First-principles data

| formula | space group | system | method | near-Fermi-level density of states (DOS, window half-width ≈ 0.4 eV) [states/eV per atom] |
|---|---|---|---|---|
| rhombohedral Nb<sub>3</sub>ZrMg<sub>4</sub>N<sub>8</sub> | R-3m | - | HSE12s | 0.216 |
| cubic CoTa<sub>3</sub> | Pm-3n | - | SCAN | 0.692 |
| Cu3SbS4 | Pmn21 | Co substituting for Cu (site 1 of 2), 1 in 12 | PBEsol | 0.449 |
| cubic PdYBa<sub>2</sub>O<sub>6</sub> | Fm-3m | point defect La<sub>Y</sub>, 1 out of 4 | PBEsol | 0.732 |
| CaMo2Ge2C | P4/mmm | N substituting for C, 1 in 4 | HSE06 | 0.314 |
| TaRhCo2 | P4/mmm | Ni substituting for Rh, 12.5% Ni | r2SCAN | 0.771 |
| hexagonal scandium monoselenide (ScSe) | P-6m2 | point defect I<sub>Se</sub>, 1 out of 18 | r2SCAN | 0.981 |
| Nb2WMo | F-43m | - | HSE06 | 0.538 |